1T-SnSe2 (P-3m1, no. 164), 2D sheet, 2-layer slab
functional: PBEsol+D3(BJ)
EA: 5.30 eV
experiment: SnSe2 (P-3m1): electron affinity 5.18 eV (n-type)

ordered Zr0.5Ti0.5SiO4 (Pm, no. 6)
functional: DFT-PBEsol
remark: doubtful
me*: 2.47 m_e

TiMoSi4 (F222)
functional: DFT-PBEsol
density of states N(E) averaged over approximately EF ± 0.4 eV: 0.374 states/eV per atom

sylvanite AuAgTe4, neutral Ag antisite on the Au site, vs. pure elements, 24 atoms/cell
functional: DFT-PBE
energy of formation: 0.31 eV